DFT results

Compound	Case	Functional	Remark	Reaction enthalpy at 298 K [eV]
the reaction Rh(CH2CHCH2)(CO)2(g) + 3/2 N2H4(g) → Rh(s) + 3 HCN(g) + 2 CO(g) + 4 H2(g)	-	ωB97M-V with measured sublimation enthalpies	this method missed its lab check	2.41
the reaction MoF6(g) + 3/2 CH3OH(g) → Mo(s) + 3/2 CO(g) + 6 HF(g)	-	ωB97M(2) with measured sublimation enthalpies	the same calculation in ωB97M-V missed its lab check	1.25
reaction IrCp(CO)2(g) + 5/12 O2(g) → Ir(s) + 5/6 CpH(g) + 17/6 CO(g)	-	CCSD(T) with measured sublimation enthalpies	-	-0.27
reaction 2 Co(iPr-dad)2(g) + SiCl4(g) → Co2Si(s) + 4 CH3CN(g) + 2 C2H4(g) + 10 C2H2(g) + 4 H2(g) + 4 HCl(g) + 4 NH3(g)	iPr-dad: 1,4-diisopropyl-1,4-diazabutadiene	ωB97M-V with measured sublimation enthalpies and rev-vdW-DF2's formation energy of the solid	this method missed its lab check	28.70
reaction Al(N(CH3)2)3(g) + Rh(CH2CHCH2)(CO)2(g) → RhAl(s) + CH3CHCH2(g) + HN(CH3)2(g) + 2 CH3NCH2(g) + 2 CO(g)	-	ωB97M-V with measured sublimation enthalpies and rev-vdW-DF2's formation energy of the solid	this method missed its lab check	0.57
reaction Ru(acac)2(CO)2(g) + 8 O2(g) → Ru(s) + 10 CO2(g) + 2 CO(g) + 7 H2(g)	acac: acetylacetonate	ωB97M(2) with measured sublimation enthalpies	the same calculation in ωB97M-V missed its lab check	-30.74
reaction CoCp(CO)2(g) + 2 SiH3CH3(g) → CoSi2(s) + 7/2 C2H2(g) + 2 CO(g) + 5 H2(g)	-	ωB97M(2) with measured sublimation enthalpies and rev-vdW-DF2's formation energy of the solid	the same calculation in ωB97M-V missed its lab check	9.55
reaction 3 MoCl4(g) + SiCl4(g) + 8 H2(g) → Mo3Si(s) + 16 HCl(g)	-	ωB97M-V with measured sublimation enthalpies and rev-vdW-DF2's formation energy of the solid	this method missed its lab check	0.05
net deposition reaction 2PtF₆(g) + 4SiH₃Cl(g) = Pt₂Si(s) + 3SiF₄(g) + 4H₂(g) + 4HCl(g)	-	ωB97M-V with measured sublimation enthalpies and rev-vdW-DF2's formation energy of the solid	this method missed its lab check	-37.81
reaction Ir(CH2CHCH2)3(g) + Al(CH3)3(g) → IrAl(s) + 6 C2H4(g)	-	CCSD(T) with measured sublimation enthalpies and rev-vdW-DF2's formation energy of the solid	-	-0.42
the reaction 3 Ir(EtCp)(cod)(g) + 5 SiH4(g) → Ir3Si5(s) + 3 cyclo[C(CHCH3)CHCHCHCH](g) + 6 C2H4(g) + 3 C2H2(g) + 5/2 H2(g) + 6 CH4(g)	cod: 1,5-cyclooctadiene	ωB97M(2) with measured sublimation enthalpies and rev-vdW-DF2's formation energy of the solid	the same calculation in ωB97M-V missed its lab check	3.60
the reaction Co(iPr-amd)2(g) + AlH(CH3)2(g) → CoAl(s) + 2 CH3CN(g) + 5 C2H4(g) + 2 HCN(g) + 5/2 H2(g) + 2 CH4(g)	iPr-amd: N,N'-diisopropylacetamidinate	ωB97M-V with measured sublimation enthalpies and rev-vdW-DF2's formation energy of the solid	this method missed its lab check	5.96